Calculated properties

formula	case	functional	remark	proportion of electrons scattered into another band on reflection
C54 TiSi2(100) with a flat, clean surface	primitive surface cell, with a the shortest axis and c the longest	r2SCAN	not checked against measurements	0.36